First-principles data

GGA-PBEsol gives orthorhombic Fe7Ni in Cmmm, no. 65 (+3.6% equibiaxial strain in (001), other strain components zero) a density of states within about 0.2 eV of the Fermi level of 1.026 states/eV per atom, a spin polarisation near the Fermi level of 6.13 %, a largest spin moment on one atom of 2.527 μB and a mean in-plane stress, positive in tension of 13.76 GPa.